With r2SCAN+rVV10, we obtain for tetragonal ScSbO4 [I41/a] a shear modulus G of 104 GPa and a modulus of elasticity of 265 GPa.
With r2SCAN+rVV10, we obtain for monoclinic RuIrSbTeS2 [P21] a shear modulus G of 99 GPa and a modulus of elasticity of 245 GPa.
With r2SCAN+rVV10, we obtain for rhombohedral Th2SiTe2 [R-3m] a shear modulus G of 18 GPa and a modulus of elasticity of 46 GPa.
With r2SCAN+rVV10, we obtain for trigonal MgInAsTe [P3m1] a shear modulus G of 18 GPa and a modulus of elasticity of 49 GPa.